We ran hybrid DFT (HSE06) on the point defect Asᵢ in FeSi-type ruthenium monosilicide (space group P2₁3, cubic) (remark: the guest may have taken a host atom's site) and found that its distance from the As atom to its nearest neighbour, Ru (charge +1) is 2.39 Å and its distance from the As atom to its nearest neighbour, Ru (charge 0) is 2.39 Å.